{"compound": "bare (10-10)-oriented β-Si3N4 surface", "system": "surface Si atom (bonded to 3 N, and to Cl of the adsorbate; 0.1 Å above the adsorbate-free surface's top heavy atom) beside intact adsorbed HCl, 0.76 nm⁻² coverage", "method": "r²SCAN+rVV10", "remark": "at best metastable, as a reacted form is lower", "shortest Si–N bond [angstrom]": 1.65, "d_max(Si–N) [angstrom]": 1.67, "length of the Si-Cl bond to the adsorbed species [angstrom]": 2.48}